We ran DD-r2SCAN on Y$_\text{Ca}$ in fluorite calcium fluoride (total magnetic moment 1 μB for q = 0 and 0 μB for q = -1, metastable configuration at q = -1) (remark: one charge is never the lowest (negative U); from an extrapolated curve; such barriers missed their lab check, and real ones can be far lower) and found that its Marcus capture barrier (electron capture at charge 0) is 0.14 eV.
We ran HISS on As on Ge's site next to P on Ge's site in diamond-cubic Ge (space group Fd-3m) (net spin 1 μB at charge +1 and 0 μB at charge 0, in a metastable form at charge 0) (remark: the pair isn't bound at some charges; such barriers missed their lab check, and real ones can be far lower) and found that its Marcus capture barrier (electron capture at charge +1) is 0.11 eV, its classical capture barrier from the configuration-coordinate curves (hole capture at charge 0) is 0.21 eV and its Marcus capture barrier (hole capture at charge 0) is 0.20 eV.
We ran r2SCAN on Li$_\text{Al}$ in w-aluminum nitride (N↑ − N↓ equivalent to 2 μB at q = 0 and 1 μB at q = -1) (remark: the carrier changes its orbital on the way; such barriers missed their lab check, and real ones can be far lower) and found that its Marcus capture barrier (hole capture at charge -1) is 0.02 eV.
When a nearest-neighbor F$_\text{i}$–V$_\text{Ga}$ pair in wurtzite gallium(III) nitride (N↑ − N↓ equivalent to 2 μB at q = 0 and 1 μB at q = -1) is calculated with HSE06 (remark: the same atoms are lower as another defect; the spin is unsure; the carrier changes its orbital on the way; such barriers missed their lab check, and real ones can be far lower), the Marcus capture barrier (electron capture at charge 0) is 0.53 eV.
We ran HSE06 on N$_\text{O}$ in rutile germania (total magnetic moment 1 μB for q = +2 and 0 μB for q = +1, metastable configuration at q = +2) (remark: one charge is never the lowest (negative U); from an extrapolated curve; such barriers missed their lab check, and real ones can be far lower) and found that its Marcus capture barrier (electron capture at charge +2) is 0.23 eV and its Marcus capture barrier (hole capture at charge +1) is 0.23 eV.
When a nearest-neighbor V$_\text{O}$–C$_\text{O}$ pair in alpha-aluminum oxide (total magnetic moment 0 μB for q = +2 and 1 μB for q = +1, metastable configuration at q = +1) is calculated with HISS (remark: it has rearranged away from the named sites; a lower electronic state was found; the carrier changes its orbital on the way; other motions may carry the capture; such barriers missed their lab check, and real ones can be far lower), the Marcus capture barrier (hole capture at charge +1) is 0.09 eV.
When V$_\text{Zn}$ in cubic zinc telluride (N↑ − N↓ equivalent to 0 μB at q = 0 and 1 μB at q = -1) is calculated with DD-r2SCAN (remark: the spin is unsure; one vibration describes it poorly; from an extrapolated curve; such barriers missed their lab check, and real ones can be far lower), the Marcus capture barrier (electron capture at charge 0) is 0.21 eV, the classical capture barrier from the configuration-coordinate curves (hole capture at charge -1) is 0.30 eV and the Marcus capture barrier (hole capture at charge -1) is 0.20 eV.
We ran r2SCAN on Rh$_\text{Ga}$ in zinc-blende gallium(III) phosphide (space group F$\bar{4}$3m) (N↑ − N↓ equivalent to 1 μB at q = +1 and 0 μB at q = 0) (remark: the spin is unsure; a lower electronic state was found; other motions may carry the capture; the carrier changes its orbital on the way; such barriers missed their lab check, and real ones can be far lower) and found that its Marcus capture barrier (electron capture at charge +1) is 1.52 eV.
When N$_\text{B}$ in hexagonal boron nitride (N↑ − N↓ equivalent to 0 μB at q = 0 and 1 μB at q = -1) is calculated with r2SCAN (remark: the same atoms are lower as another defect; other motions may carry the capture; one vibration describes it poorly; from an extrapolated curve; such barriers missed their lab check, and real ones can be far lower), the Marcus capture barrier (hole capture at charge -1) is 0.78 eV.
When a vacancy of Hf in HfZrO4 (space group Pc) (net spin 1 μB at charge -1 and 0 μB at charge -2) is calculated with r2SCAN (remark: the host also self-traps holes; such barriers missed their lab check, and real ones can be far lower), the Marcus capture barrier (hole capture at charge -2) is 0.00 eV.
We ran HSE06 on a nearest-neighbor O$_\text{i}$–In$_\text{Si}$ pair in diamond cubic silicon (N↑ − N↓ equivalent to 1 μB at q = 0 and 0 μB at q = -1) (remark: the pair isn't bound at some charges; one vibration describes it poorly; from an extrapolated curve; such barriers missed their lab check, and real ones can be far lower) and found that its Marcus capture barrier (electron capture at charge 0) is 0.17 eV, its classical capture barrier from the configuration-coordinate curves (hole capture at charge -1) is 0.02 eV and its Marcus capture barrier (hole capture at charge -1) is 0.00 eV.
When a nearest-neighbor Ta$_\text{Hf}$–Ba$_\text{Hf}$ pair in monoclinic hafnia (total magnetic moment 1 μB for q = 0 and 0 μB for q = -1, metastable configuration at q = -1) is calculated with DD-r2SCAN (remark: one charge is never the lowest (negative U); the host also self-traps holes; such barriers missed their lab check, and real ones can be far lower), the Marcus capture barrier (hole capture at charge -1) is 0.02 eV.